RPBE predicts that Pb impurity at the Σ5 (210)[001] symmetric tilt grain boundary in face-centered cubic Al (one solute atom per 0.89 nm²) (remark: the same calculation in r2SCAN missed its lab check) has a min E_seg vs. substitutional solute in bulk Al (E_seg < 0: segregation favored) of -1.06 eV.